First-principles data

- first transition state in the aqueous cleavage of the Ge-Ge bond of Ge(OH)2F-GeH3 (a cluster model of germanium) by F⁻, 3 further explicit waters, etchant at 1 mol/L, associative path; at this point: Ge-O forms and H transfer: ωB97M-V/SMD//B3LYP-D4 Ge-Ge WBO (bond to leaving group) 0.91, partial charge on the central Ge from IAO population analysis 1.33 e, q_IAO(leaving Ge) 0.28 e, Wiberg bond index of the forming Ge–O bond 0.30
- the first transition state in the aqueous cleavage of the Ge-Ge bond of Ge(OH)-Ge at a corner of a ten-atom cage cut from germanium and capped with H, as on a (111) face (a cluster model of germanium) by HF, 3 further explicit waters, etchant at 1 mol/L, associative path; at this point: Ge-F forms: ωB97M-V/SMD//B3LYP-D4 Ge-Ge WBO (bond to leaving group) 0.96, partial charge on the central Ge from IAO population analysis 0.47 e, q_IAO(leaving Ge) 0.20 e, Wiberg bond index of the forming Ge–F bond 0.11
- first intermediate in the aqueous cleavage of the Ge-Ge bond of Ge(OGeH3)2(GeH3)-GeH3 (a cluster model of germanium under its native oxide) by HF, 3 further explicit waters, etchant at 1 mol/L, associative path; at this point: adduct: ωB97M-V/SMD//B3LYP-D4 Ge-Ge WBO (bond to leaving group) 0.92, partial charge on the central Ge from IAO population analysis 0.94 e, q_IAO(leaving Ge) 0.24 e, Wiberg bond index (WBI) for the new Ge-F bond 0.32
- second transition state in the aqueous cleavage of the Ge-Ge bond of Ge(OH)2F-GeH3 (a cluster model of germanium) by HF, 3 further explicit waters, etchant at 1 mol/L, associative path; at this point: Ge-Ge breaks and H transfer: ωB97M-V/SMD//B3LYP-D4 Ge-Ge WBO (bond to leaving group) 0.09, partial charge on the central Ge from IAO population analysis 1.89 e, q_IAO(leaving Ge) -0.34 e
- TS2 for aqueous cleavage of the Ge-Ge bond of Ge(GeH₃)(OH)₂-GeH₃ (germanium cluster model) by OH⁻, 4 further explicit waters, etchant at 1 mol/L, associative path; at this point: Ge-Ge breaks: ωB97M-V/SMD//B3LYP-D4 Ge-Ge WBO (bond to leaving group) 0.19, partial charge on the central Ge from IAO population analysis 1.28 e, q_IAO(leaving Ge) -0.37 e
- second intermediate in the aqueous cleavage of the Ge-Ge bond of Ge(OH)F2-GeH3 (a cluster model of germanium) by HF2⁻, 3 further explicit waters, etchant at 1 mol/L, associative path; at this point: adduct: ωB97M-V/SMD//B3LYP-D4 Ge-Ge WBO (bond to leaving group) 0.88, partial charge on the central Ge from IAO population analysis 1.48 e, q_IAO(leaving Ge) 0.21 e